Simulation summary

We ran PBEsol+D3(BJ) on a neutral missing As atom (v_As) (next to 4 Al and 2 Ga) in triclinic Al6As4GaP3 [P-1] (supercell size: 28 atoms, reference: pure elements) (remark: doubtful: it includes the strain energy of another functional's geometry) and found that its formation energy is 1.0 eV. When a neutral missing Zn atom (v_Zn) (site 2 of 2) in tetragonal GeSb4Zn3 [I-42m] (supercell size: 32 atoms, reference: pure elements) is calculated with DFT-r2SCAN, the formation energy is 1.6 eV. When neutral Se on the Te site (Se_Te) (next to 1 Cd and 5 Pb) in triclinic CdPb5Se3Te3 [P1] (supercell size: 24 atoms, reference: pure elements) is calculated with AM05 (remark: doubtful: it includes the strain energy of another functional's geometry), the formation energy is -0.3 eV. When neutral Al on the Cu site (Al_Cu) in hexagonal AlCuTi [P-6m2] (supercell size: 36 atoms, reference: pure elements) is calculated with DFT (LDA) (remark: doubtful: it includes the strain energy of another functional's geometry), the formation energy is -0.6 eV.